[HSE06] freestanding 1T-HfSe₂ monolayer with one Pt adatom (remark: such sites, shapes and spins missed their lab check): perpendicular height of the Pt atom above the sheet's outermost atomic plane for q = -2 = 0.19 Å, Q_B(Pt) at q = -2 = -0.69 e